Calculated properties

Compound	Symmetry	Case	Method	Remark	Result
H-covered Si(100)-p(2×1) with all dimers doubly occupied (one H per dimer Si)	-	surface Si atom (bonded to 3 Si, and to Cl of the adsorbate; level with the adsorbate-free surface's top heavy atom) beside the adsorbed product of the step Si-H* + MoCl5 → Si-Cl* + MoHCl4, surface concentration Γ = 0.85 nm⁻²	PBEsol ΔSCF on r²SCAN+rVV10 geometries	the product may have lower forms	Si 2p3/2 BE (vs. E_vac of the adsorbate-free surface, one-point calibration to experiment) 104.88 eV; XPS chemical shift of Si 2p3/2 from the substrate component 0.89 eV
Hf0.5Zr0.5O2:Ge (Pca2₁, Ge on 6.25% of cation sites)	-	-2% biaxial strain relative to the polar phase's (111) plane, lowest-energy orientation for this phase, one Hf15Zr15Ge2O64 SQS cell	r²SCAN+rVV10	not checked against measurements	energy relative to the polar orthorhombic Pca2_1 film 0.0 meV per formula unit
tetragonal (P42/nmc) HfO2 with Sr on 6.25% of the cation sites and compensating vacancies on 3.12% of the O sites	-	clamped to the polar phase's (111) plane at +2% biaxial strain, in its own lowest orientation, one quasi-random Hf30Sr2O62 cell	r²SCAN+rVV10	not checked against measurements; the tetragonal cell is distorted, and is tetragonal only on average	calculated VBM–CBM gap (counting any defect levels) 4.69 eV
RuO(C6H6)* → RuO* + C6H6* on Ru(10-15)	-	-	optB88-vdW//rev-vdW-DF2	this method puts whole depositions too far uphill; a bond is so stretched that an adsorbate may be little more than its pieces	energy change of the surface reaction, each species adsorbed on its own -0.38 eV
loss of one CH3CH(CH2)CH3 ligand from Ti(CH3CH(CH2)CH3)(CH3)Cl2* to form Ti(CH3)Cl2* and CH3CH(CH2)CH3* on aluminum-terminated Al3Ti(110)	-	-	rev-vdW-DF2	this method missed its lab check	intrinsic activation energy of the surface step, from the adsorbed reactant 0.53 eV
C	Fd-3m	30° Shockley partials, Burgers vector 1/6⟨112⟩, line along ⟨110⟩, glide plane (111), core structure: shuffle set, without the glide set's core column, dipole array with cores 12 Å apart	dielectric-dependent r²SCAN hybrid on r²SCAN geometries	not checked against measurements	E_core + Eel + ESF per unit length of dislocation 2.914 eV/Å
SiI4 adsorbed on TiN(111), with a full layer of NH in the places of the next N	-	coverage 1.08 per nm², intact	r²SCAN+rVV10	not checked against measurements; an idealized termination	Ead (negative values indicate attraction to the surface) -0.80 eV
α-PbO2-type TiO2 with 2 Gd for Ti and 1 O vacancy in 12 formula units	-	lowest arrangement found, stress-free	HSE06 on r²SCAN+rVV10 geometries	the same calculation in r2SCAN+rVV10 missed its lab check; the rutile cell is partly reconstructed; the rutile cell can't hold a distortion that may lower it; the α-PbO2-type cell is partly reconstructed; these methods wrongly put other TiO2 phases below rutile; the α-PbO2-type cell's phonons weren't tested	energy difference ΔE relative to the rutile structure -76.4 meV per formula unit
slab model of the monoclinic HfO2 (100) surface (P21/c, free-standing, 6 cation layers)	-	biaxially strained by +1.5%, no adsorbates	r²SCAN+rVV10	not checked against measurements; the k-mesh can miss a band edge	E_vac − E_VBM averaged over both surfaces 7.56 eV; EA (average of both surfaces) 3.46 eV; calculated VBM–CBM gap (counting any surface states) 4.10 eV
H-precovered Mo(110) (10.7 H per nm²) with adsorbed MoO2Br2	-	A = 1.12 nm²	rev-vdW-DF2	it may split as it lands	q_Bader(ads) -1.91 e; adsorption-induced work function change 0.34 eV; highest harmonic wavenumber of the adsorbate 565 cm^-1
fluorinated monoclinic ZrO2(-111), with 18.0 F per nm²	-	surface Zr atom (bonded to 5 F and 4 O; 2.1 Å below the surface's top heavy atom; one of 3 alike)	r²SCAN on r²SCAN+rVV10 geometries	the surface is metastable, as it has a lower form	ground-state Bader charge of Zr 2.77 e; Bader charge on Zr in the core-hole state, including the charge of the hole 2.85 e
IrAl/Hf0.5Zr0.5O2/IrAl capacitor (polar Pca2_1 (001) film, (110) electrodes, short-circuited)	-	8 cation planes thick, ordered alloy, CsCl-type IrAl strained to fit the film, abrupt single-domain model, polarization counted from cubic fluorite, polarized from bottom to top, with one O vacancy in the outermost layer at the top interface, one per 79 Å², neutral cell, planes counted from the interface that the polarization points away from	r²SCAN+rVV10	not checked against measurements	mean Bader charge per cation in cation plane 1 2.54 e; mean Bader charge per cation in cation plane 2 2.67 e; mean Bader charge per cation in cation plane 3 2.67 e; mean Bader charge per cation in cation plane 4 2.67 e; mean Bader charge per cation in cation plane 5 2.67 e; mean Bader charge per cation in cation plane 6 2.67 e
the aqueous cleavage of the Si-Ge bond of SiH2(GeH3)-GeH3 (a cluster model of SiGe) by OH⁻ with N(CH3)4⁺	-	3 further explicit waters, etchant at 1 mol/L, its parts already together, associative path	ωB97M-V/SMD//B3LYP-D4	this method missed its lab check; a structure keeps a stray imaginary mode; the vibrations don't confirm a saddle	ΔG‡(TS1) vs. separated reactants (Si–O formation, 25 °C) 46.9 kJ mol⁻¹
tetragonal (P4mm) BaTiO3(001) sandwiched between short-circuited Pt(001) electrodes	-	13 cation planes thick, ending in BaO, fcc Pt strained to fit the film, abrupt single-domain model	TASK on r²SCAN+rVV10 geometries	not checked against measurements	out-of-plane internal field E_int in the film (positive if parallel to the polarization) 2.0 MV/cm
H_i near the m-HfO2(001)/a-SiO2 interface	-	0.5 Å inside a-SiO2 from interface 1, coordinated by 1 O (q = +1) or 2 Hf (q = -1)	HSE06 hybrid DFT	one site in one model; a metastable level; the H stays a proton, with its electrons on the stack's own atoms; its depth differs with its charge; this method missed its lab check	height of the 0/-1 charge-state transition level above the valence band maximum of monoclinic HfO2 3.22 eV; (0/-1) trap depth below the conduction band of monoclinic HfO2 (EC − ET) 2.46 eV; E(0/-1) − EV, with EV of amorphous SiO2 3.76 eV; E_CBM(a-SiO2) − ε(0/-1) 3.71 eV
t-Hf0.5Zr0.5O2 (101) slab in vacuum (P42/nmc, 2 cation layers)	-	bare slab with cations ordered in alternating Hf and Zr planes, Miller indices for a 3.6 × 3.6 × 5.2 Å cell	one-shot HSE06 on r²SCAN+rVV10 orbitals and geometries	not checked against measurements	specific surface energy (mean of both faces) 1.12 J/m2; excess energy over the monoclinic bulk crystal (space group P21/c) 915.8 meV per cation; bulk energy difference ΔE, parent phase minus monoclinic (P21/c) phase 125.9 meV per cation